We ran hybrid DFT (HSE06) on monoclinic KRb₅Ag₂Br₄ (space group C2/m, monoclinic) (-2.25% uniaxial strain along [100]) and found that its cell volume per atom is 43.8 A^3/atom.